First-principles data

SrHg3 (space group P63/mmc)
functional: r²SCAN+rVV10
volume: 26.4 Å³ per atom

Zr2SBr2 (space group R3m)
functional: r²SCAN+rVV10
volume: 21.9 Å³ per atom